DFT results

r2SCAN-D4 run on aminopyrazine-pillared Ni[Pd(CN)4] framework finished: E_bind(SO2) = 66.8 kJ mol⁻¹, ρ_calc = 1.62 g/cm3, PLD = 4.0 angstrom, porosity = 48.2 %